Mg2BN2Cl in C2/m, monoclinic by DFT (r2SCAN) -> total magnetic moment per atom 0.0 μB per atom
BaSeO3 in Fm-3m, cubic by hybrid DFT (HSE06) -> total magnetic moment per atom 0.0 μB per atom
TiH in F-43m by DFT (r2SCAN) -> total magnetic moment per atom 0.0 μB per atom
Pd2O3 in Cmmm, orthorhombic by DFT (PBE) -> total magnetic moment per atom 0.0 μB per atom
Cs2Se in Pbca, orthorhombic by DFT (r2SCAN) -> total magnetic moment per atom 0.0 μB per atom
HoOCl in Pmmn, orthorhombic by r2SCAN+rVV10 (remark: 4f moments left out) -> total magnetic moment per atom 0.0 μB per atom
Sr2MnZrO6 in C2/m by DFT (r2SCAN) -> total magnetic moment per atom 0.0 μB per atom
GdHgCd in P63/mmc by DFT (PBE) -> total magnetic moment per atom 2.4 μB per atom
TiSnS3 in P2_1/c, monoclinic by r2SCAN+rVV10 -> total magnetic moment per atom 0.0 μB per atom
K2ThCl6 in I4/mmm, tetragonal by r2SCAN+rVV10 -> total magnetic moment per atom 0.0 μB per atom
Sc2Tl in P6_3/mmc, hexagonal by DFT (PBE) -> total magnetic moment per atom 0.3 μB per atom
Ca2YI6 in P2/m, monoclinic by r2SCAN+rVV10 -> total magnetic moment per atom 0.0 μB per atom
Gd2NHCl2 in Pccm, orthorhombic by DFT (PBE) -> total magnetic moment per atom 0.0 μB per atom
Fr2AgAsBr6 in P4mm, tetragonal by r2SCAN+rVV10 -> total magnetic moment per atom 0.0 μB per atom
perovskite KMgF3 in Pm-3m by DFT (r2SCAN) -> total magnetic moment per atom 0.0 μB per atom
HfP2 in Pnma, orthorhombic by r2SCAN+rVV10 -> total magnetic moment per atom 0.0 μB per atom
M-type LuTaO4 in C2/c by DFT (PBE) -> total magnetic moment per atom 0.0 μB per atom
InSBr in Pmn2_1, orthorhombic by DFT (r2SCAN) -> total magnetic moment per atom 0.0 μB per atom
cubic SiAs2 by DFT (r2SCAN) -> total magnetic moment per atom 0.0 μB per atom
Sr3LaNi2O8 in Amm2, orthorhombic by DFT (r2SCAN) (remark: the magnetic order is undecided) -> total magnetic moment per atom 0.1 μB per atom
Sb2O5 in C2/c by r2SCANh -> total magnetic moment per atom 0.0 μB per atom
Fe2In3Sn3O7 in R3m, rhombohedral by r2SCAN+rVV10 -> total magnetic moment per atom 0.3 μB per atom
La2GaSn2 in Pbam by DFT (r2SCAN) -> total magnetic moment per atom 0.0 μB per atom
RbTiCl3 in C2/m, monoclinic by r2SCAN+U+rVV10 -> total magnetic moment per atom 0.0 μB per atom
Sn(OH)Br in C2/m, monoclinic by r2SCAN+rVV10 -> total magnetic moment per atom 0.0 μB per atom
MoIr in P4/mmm, tetragonal by DFT (r2SCAN) -> total magnetic moment per atom 0.0 μB per atom
Li6Co3I14 in P2/m, monoclinic by r2SCAN+rVV10 -> total magnetic moment per atom 0.0 μB per atom
Sr3MnFeO7 in I4mm, tetragonal by r2SCAN+U (remark: the magnetic order is undecided) -> total magnetic moment per atom 0.6 μB per atom
InSe in Iba2 by vdW-DF3-opt2 -> total magnetic moment per atom 0.0 μB per atom
NpGa2 in C2/m, monoclinic by DFT (r2SCAN) -> total magnetic moment per atom 0.0 μB per atom
CsFePdF6 in Imma by DFT (r2SCAN) -> total magnetic moment per atom 0.3 μB per atom
LiOsO3 in C2/m by DFT (r2SCAN) -> total magnetic moment per atom 0.0 μB per atom